Simulation summary

We ran PBEsol ΔSCF on r2SCAN+rVV10 geometries on a surface Si atom (bonded to 2 Si and Ge, and to Sn of the adsorbate; 0.1 Å below the adsorbate-free surface's top heavy atom) beside the adsorbed product of the step Si-H* + Sn(NMe2)4 → Si-Sn(NMe2)3* + HNMe2 on Si0.5Ge0.5(100)-(2×1), with one H on each dimer atom (coverage 0.82 per nm²) (remark: its lab check passed, but had no case like this; one random arrangement of the alloy; the product may have lower forms) and found that its binding energy E_b of the silicon 2p3/2 level with respect to the vacuum level of the surface without adsorbates (calibrated to one measured line) is 104.14 eV and its ΔBE(Si 2p3/2) vs. the substrate peak is 0.06 eV.